First-principles data

Within HSEsol+SOC, Lu2SiSe (space group R-3m) (on the lattice of Sc2SiSe) is found to have a near-Fermi-level density of states (DOS, window half-width ≈ 0.2 eV) of 0.193 states/eV per atom and an average Fermi velocity of 6.253 10⁵ m/s. Within hybrid DFT (HSE06), A15 Mo3Ge (remark: doubtful) is found to have a near-Fermi-level density of states (DOS, window half-width ≈ 0.2 eV) of 0.438 states/eV per atom. Ti3MoCu3 (space group R3m, rhombohedral) (at p = 1.5 GPa) was studied in DFT (r2SCAN), where its near-Fermi-level density of states (DOS, window half-width ≈ 0.2 eV) equals 0.839 states/eV per atom. Within DFT (r2SCAN), Sr2CdPd4Sb3 (space group P-4m2) (remark: doubtful) is found to have a near-Fermi-level density of states (DOS, window half-width ≈ 0.2 eV) of 0.392 states/eV per atom.